Computed values

With DFT-r2SCAN, we obtain for CsNb6S8 in P-3, No. 147 an unscreened Drude ħω_p of 2.19 eV, a minimum unscreened plasma energy over polarizations of 0.51 eV, a lowest plasmon energy of 0.89 eV, an interband absorption edge of 0.31 eV, a width of the transparent region above the plasmon frequency of 0.00 eV and an α_s (opaque sample) of 58 %.

With r2SCAN+U, we obtain for ZnFeSiO4 in Cmcm an electron band mass of 0.38 m_0.

Calculations on cubic Laves phase EuIr2 with DFT-r2SCAN yield an average QTAIM charge of Eu of 1.36 e and an average QTAIM charge of Ir of -0.68 e.

Calculations on BaMgWF7 in P2_1/c, No. 14 with r2SCAN+U yield an average QTAIM charge of Ba of 1.77 e, an average QTAIM charge of Mg of 1.79 e, an average QTAIM charge of W of 2.21 e and an average QTAIM charge of F of -0.82 e.

Calculations on La4AgSnO in Cmcm, No. 63 with DFT-r2SCAN yield a plasma energy of 1.67 eV, an rms electron group velocity at E_F of 2.59 ×10⁵ m/s, a ρ_0λ product of 47.3 ×10⁻¹⁶ Ω m², a minimum plasma frequency of 1.55 eV, a Drude plasma energy (maximum over directions) of 1.87 eV and a ρ_0λ along the best axis of 37.4 ×10⁻¹⁶ Ω m².

With r2SCAN+rVV10, we obtain for CaBiS2Cl in C2/m, No. 12 a formation enthalpy of -1.55 eV per atom.

Calculations on Ba2MnAu3Sb4 in P-4m2, No. 115 with r2SCAN+rVV10 yield a DOS at the Fermi level (SOC included) of 0.15 per eV per atom.

With DFT-HSE06, we obtain for Li2ThBr6 in P-31m, No. 162 a calculated E_g^dir of 5.44 eV, a calculated E_g^SOC of 5.19 eV and a calculated spin-orbit-corrected direct band-gap energy of 5.35 eV.